crystal; symmetry; theory; result
CuWO3; Pm-3m; LAK; electronic DOS in a window of about ±0.2 eV centered on the Fermi energy 0.229 states/eV per atom
TiSn3O8; Immm; SevenNet-l3i5+D3(BJ) (machine-learned potential); ΔH_f -2.06 eV/atom